Computed values

| crystal | symmetry | case | theory | result |
|---|---|---|---|---|
| Nb6RuPd | I4/mmm | 99Ru Mössbauer spectrum | r²SCAN | isomer shift against Ru metal (Ru) 0.10 mm/s; quadrupole coupling (Ru) -1.02 mm/s; field gradient Vzz (Ru) -13.1 ×10²¹ V/m²; field gradient's asymmetry (Ru) 0.00 |
| Sr2H3Br | P-3m1 | - | r²SCAN | nearest neighbours (Sr–H) 2.42 Å; nearest neighbours (H–H) 2.64 Å; nearest neighbours (Sr–Br) 3.28 Å |
| HfPt6Cu | P4/mmm | - | r²SCAN | interband ε2 (0.5 eV) 45; interband ε2 (0.75 eV) 45; interband ε2 (1 eV) 41; interband ε2 (1.25 eV) 31; interband ε2 (1.5 eV) 25; interband ε2 (2 eV) 27 |
| SrGa2Al6 | P4/mmm | - | r²SCAN | bulk modulus 70 GPa |
| BaPb2MnSe4 | Cmcm | - | r2SCAN+rVV10 | field gradient Vzz (Mn) -0.38 ×10²¹ V/m²; field gradient's asymmetry (Mn) 0.17; quadrupole coupling size (Mn) 3.06 MHz; highest NQR line (Mn) 0.911 MHz |
| dicalcium manganate (Ca2MnO4) | I4_1/acd | - | r2SCAN+U | bulk over shear modulus 1.85; longitudinal sound speed 8.10 km/s; transverse sound speed 4.54 km/s; mean sound speed 5.06 km/s; Debye temperature 666 K; minimum lattice thermal conductivity 1.9 W/(m K) |
| NaLiCeBr6 | P-31c | - | HSE | calculated least direct gap 2.58 eV; calculated band gap with spin-orbit coupling 2.35 eV; calculated least direct gap with spin-orbit coupling 2.35 eV |
| KAg2CuCl6 | P1 | - | r2SCAN+U+rVV10 | quadrupole coupling size (Cu) 70.0 MHz; highest NQR line (Cu) 35.7 MHz |
| RuRhPt6 | C2/m | - | r²SCAN | electrons per atom (filled shells, Ru 4d) 7.1; band centre from the Fermi level (filled shells, Ru 4d) -2.95 eV; electrons per atom (filled shells, Rh 4d) 8.2; band centre from the Fermi level (filled shells, Rh 4d) -2.64 eV; electrons per atom (filled shells, Pt 5d) 8.9; band centre from the Fermi level (filled shells, Pt 5d) -3.67 eV |
| LaHf2Fe9 | R-3m | - | r²SCAN | electrons per atom (filled shells, La 5d) 2.8; band centre from the Fermi level (filled shells, La 5d) -2.55 eV; electrons per atom (filled shells, La 4f) 0.3; band centre from the Fermi level (filled shells, La 4f) -1.58 eV; electrons per atom (filled shells, Hf 5d) 3.1; band centre from the Fermi level (filled shells, Hf 5d) -2.32 eV |
| FeRuP2 | Pmc2_1 | - | r²SCAN | elastic constant (C11) 257 GPa; elastic constant (C12) 154 GPa; elastic constant (C13) 88.7 GPa; elastic constant (C22) 387 GPa; elastic constant (C23) 121 GPa; elastic constant (C33) 408 GPa |
| Ge(SO3)2 | P2_1/c | - | r²SCAN | bulk over shear modulus 1.37; longitudinal sound speed 5.25 km/s; transverse sound speed 3.19 km/s; mean sound speed 3.53 km/s; Debye temperature 446 K; minimum lattice thermal conductivity 1.2 W/(m K) |
| C21H21ClSn | R3 | - | r2SCAN+rVV10 | energy above hull 148 meV/atom; cohesive energy 4.95 eV/atom; density 1.53 g/cm³; formation energy with spin-orbit coupling -0.047 eV/atom |
| CaCu2ZnGa | Imm2 | - | r²SCAN | permittivity at 633 nm (ε1) -16; permittivity at 633 nm (ε2) 15 |
| C10H14N8NiO2 | C2/m | - | r2SCAN+rVV10 | electrons per atom (filled shells, N 2p) 3.6; band centre from the valence band top (filled shells, N 2p) -4.22 eV; electrons per atom (filled shells, H 1s) 0.7; band centre from the valence band top (filled shells, H 1s) -5.60 eV |
| C14H10BrN3 | Cc | - | r2SCAN+rVV10 | nearest neighbours (H–N) 1.02 Å; nearest neighbours (C–H) 1.08 Å; nearest neighbours (C–N) 1.16 Å; nearest neighbours (C–C) 1.37 Å; nearest neighbours (C–Br) 1.91 Å |